At the r2SCAN level, Be incorporated on the Zr sublattice (Be_Zr) in monoclinic zirconium oxide (P2₁/c) (q = -2) shows a Zr Bader charge averaged over 2 atoms located 3.9 Å from the center of the defect of 2.65 e.